r2SCAN predicts that LiLuS<sub>2</sub> (I4<sub>1</sub>/amd) has a high-frequency dielectric constant ε<sub>∞</sub> (r2SCAN) of 5.67.
r2SCAN predicts that Li2B2S5 (Cmcm) has a high-frequency dielectric constant ε<sub>∞</sub> (r2SCAN) of 3.83.
r2SCAN predicts that calcium tellurite (CaTeO<sub>3</sub>) (P2<sub>1</sub>) has a high-frequency dielectric constant ε<sub>∞</sub> (r2SCAN) of 3.28.
r2SCAN gives HfLuO<sub>4</sub>Rb (Pmc2<sub>1</sub>) a high-frequency dielectric constant ε<sub>∞</sub> (r2SCAN) of 3.85.
r2SCAN gives lithium zinc orthosilicate (Li<sub>2</sub>ZnSiO<sub>4</sub>) (Pmn2<sub>1</sub>) a high-frequency dielectric constant ε<sub>∞</sub> (r2SCAN) of 2.86.
r2SCAN predicts that SrLuCuS3 (Cmcm) has a high-frequency dielectric constant ε<sub>∞</sub> (r2SCAN) of 6.12.
r2SCAN gives Ba<sub>2</sub>O<sub>6</sub>SnZr (Fm-3m) a high-frequency dielectric constant ε<sub>∞</sub> (r2SCAN) of 4.26.
r2SCAN gives PtSSi (Pca2<sub>1</sub>) a high-frequency dielectric constant ε<sub>∞</sub> (r2SCAN) of 13.57.
r2SCAN predicts that B<sub>3</sub>HO<sub>4</sub> (I2<sub>1</sub>2<sub>1</sub>2<sub>1</sub>) has a high-frequency dielectric constant ε<sub>∞</sub> (r2SCAN) of 1.61.
r2SCAN gives niobium dioxide fluoride (NbO<sub>2</sub>F) (P3<sub>1</sub>21) a high-frequency dielectric constant ε<sub>∞</sub> (r2SCAN) of 4.17.
r2SCAN predicts that BrLaSe (P4/nmm) has a high-frequency dielectric constant ε<sub>∞</sub> (r2SCAN) of 5.41.
r2SCAN predicts that HgMgO<sub>2</sub> (R-3m) has a high-frequency dielectric constant ε<sub>∞</sub> (r2SCAN) of 4.84.
r2SCAN gives AsGaO<sub>3</sub> (P-31c) a high-frequency dielectric constant ε<sub>∞</sub> (r2SCAN) of 3.69.
r2SCAN gives CuS<sub>2</sub>Sc (Pnma) a high-frequency dielectric constant ε<sub>∞</sub> (r2SCAN) of 8.90.
r2SCAN gives orthorhombic calcium dichloride (Pnnm) a high-frequency dielectric constant ε<sub>∞</sub> (r2SCAN) of 2.71.
r2SCAN predicts that BiCdClO<sub>2</sub> (Cmcm) has a high-frequency dielectric constant ε<sub>∞</sub> (r2SCAN) of 4.92.